According to vdW-DF2, C15 HfCo2 has a Hf spin moment of 0.12 μ_B and a Co spin moment of 0.72 μ_B.
At the MS2 level, B2 HfCo (space group Pm-3m) shows a Hf spin moment of 0.12 μ_B and a Co spin moment of 1.30 μ_B.